Computed values

Task: estimate the r²SCAN on HSE06 geometries result for a nearest-neighbor Sn_Si–Ni_i pair in Si (charge +1, spin 1/2, about Cs symmetry, nucleus: Si with 4 Si at 2.34 to 2.36 Å, 4.57 Å from the atom with the most spin, mean of 2 alike) (remark: sensitive to the k-mesh).
Answer: Voronoi atomic spin population ρ 0.019 electrons

Q: What does HSE06 give for a nearest-neighbor W_Hf–O_i pair in m-HfO2 (charge +1, spin 1/2, about C1 symmetry, nucleus: Hf with 8 O at 2.02 to 2.48 Å, 2.17 Å from the atom with the most spin) (remark: this charge is never the stable one)?
A: The Voronoi atomic spin population ρ is -0.013 electrons, the spin-up minus spin-down s occupation in the atom's PAW sphere is -0.001 electrons, the p-orbital spin population in the atom's PAW sphere is -0.001 electrons and the integrated d spin density inside the atomic PAW sphere is -0.013 electrons.

Q: What does PBEsol on HSE06 geometries give for a nearest-neighbor P_Si–Sc_Si pair in 4H-CSi (4H polytype, charge +1, spin 1/2, on the quasi-cubic site of Si and the quasi-cubic site of Si, about C1 symmetry, nucleus: Sc with 5 C at 2.09 to 2.93 Å, part of the defect, 2.15 Å from the atom with the most spin)?
A: The Voronoi atomic spin population ρ is 0.097 electrons.

Q: What does PBEsol on HSE06 geometries give for interstitial H next to interstitial H in cubic Y2O3 (space group Ia-3) (charge -1, spin 1/2, about C3 symmetry, nucleus: Y with 6 O at 2.25 to 2.34 Å, 4.44 Å from the atom with the most spin, mean of 3 alike) (remark: this charge is never the stable one)?
A: The Voronoi atomic spin population ρ is 0.002 electrons.

Q: What does r²SCAN on HSE06 geometries give for Hf on C's site in C (space group Fd-3m) (charge -1, spin 1/2, about D2d symmetry, nucleus: C with 4 C at 1.53 to 1.55 Å, 4.38 Å from the atom with the most spin, mean of 8 alike)?
A: The Voronoi atomic spin population ρ is 0.003 electrons.

Q: What does r²SCAN on HSE06 geometries give for the point defect Tc_Si in zinc-blende GeSi (space group F-43m) (an ordered alloy, charge 0, spin 1/2, about D2d symmetry, nucleus: Tc with 4 Ge at 2.42 to 2.43 Å, part of the defect and with the most spin)?
A: The Voronoi atomic spin population ρ is 1.000 electrons.

Task: estimate the DD-PBE0 on HSE06 geometries result for the point defect Pd_Sn in rutile O2Sn (space group P42/mnm) (charge +1, spin 1/2, about C2v symmetry, nucleus: Sn with 6 O at 2.06 to 2.09 Å, 4.87 Å from the atom with the most spin, mean of 4 alike).
Answer: Voronoi atomic spin population ρ 0.000 electrons

Task: estimate the PBEsol on HSE06 geometries result for Ti on Hf's site next to Y on Hf's site in HfSiO4 (space group I41/amd) (charge 0, spin 1/2, about C1 symmetry, nucleus: Ti with 8 O at 1.96 to 2.57 Å, part of the defect, 2.18 Å from the atom with the most spin).
Answer: Voronoi atomic spin population ρ -0.019 electrons

Q: What does HSE06 give for a nearest-neighbor Y_Hf–Va_O pair in HfO4Zr (space group Pc) (polar orthorhombic phase, Hf and Zr in alternate (001) planes, charge 0, spin 1/2, on the O site with 2 Hf and 1 Zr at a mean 2.11 Å, about C1 symmetry, nucleus: Hf with 6 O at 2.02 to 2.22 Å, 3.6 Å from the atom with the most spin)?
A: The Voronoi atomic spin population ρ is 0.145 electrons, the spin-up minus spin-down s occupation in the atom's PAW sphere is 0.002 electrons, the p-orbital spin population in the atom's PAW sphere is 0.005 electrons and the integrated d spin density inside the atomic PAW sphere is 0.050 electrons.

Task: estimate the r²SCAN on HSE06 geometries result for zirconium-site vanadium in baddeleyite (O2Zr) (charge +2, spin 1/2, about C1 symmetry, nucleus: Zr with 7 O at 2.03 to 2.23 Å, 2.22 Å from the atom with the most spin) (remark: a lower, rearranged state exists).
Answer: Voronoi atomic spin population ρ -0.011 electrons